{"compound": "VNiGa(110) surface", "space_group": "I4mm", "system": "film thickness 7.5 Å", "method": "r2SCAN meta-GGA", "vacuum work function [eV]": 4.50}